Calculated properties

We ran HSE06 on orthorhombic Au₈Ag₃Al₂ intermetallic (#65) and found that its DOS within ~0.4 eV of E_F is 0.260 states/eV per atom.
We ran WC on the (100) facet of orthorhombic BaPtNiAl₅ intermetallic (#44) (4.1 Å film) and found that its DOS within ~0.2 eV of E_F is 0.502 states/eV per atom.
When monoclinic K₂PdCd₂Cl₈ (potassium palladium cadmium chloride) (#12) is calculated with optB88-vdW, the calculated VBM–CBM gap is 1.8 eV.
When neutral N at an interstitial site (Nᵢ) in monoclinic Sc₄As₂SeS (#10) (32-atom cell) is calculated with BEEF-vdW, the DOS within ~0.4 eV of E_F is 0.398 states/eV per atom.
We ran HSE06 on Ag substituting for Au (Ag(Au)) in monoclinic YNiAu intermetallic (#14) (1 in 8) and found that its DOS within ~0.4 eV of E_F is 0.478 states/eV per atom.
We ran PBEsol on Al substituting for Si in Mg2Si (Pnma) (1 in 16) and found that its DOS within ~0.4 eV of E_F is 0.264 states/eV per atom.
When orthorhombic Ti₂W₂CrMoCo₁₀ (#44) is calculated with PBEsol, the density is 10.71 g cm⁻³, the mean distance to the closest neighbouring atom is 2.458 Å, the length of lattice vector a is 5.124 Å, the unit-cell edge length b is 8.249 Å, the c-axis lattice parameter is 8.806 Å and the average distance from Mo to its 12 nearest neighbors is 2.571 Å.
We ran HSE06 on Cd substituting for Al (13-fold site) in TiFe2Al5 (I4/mmm) (1 in 20) (remark: doubtful: the cells may differ in a second way, such as a distortion that only some of them made, so their differences needn't come from the stated change) and found that its substitutional energy is 0.7 eV.